| Crystal | Space group | Case | Functional | Result |
|---|---|---|---|---|
| Lu2ZnGe2 | Immm | - | GGA-PBEsol | E_f -0.6 eV/atom |
| tetragonal MnGe4S5 | I4, No. 79 | FM state | CAM-B3LYP | calculated E_gap 2.6 eV |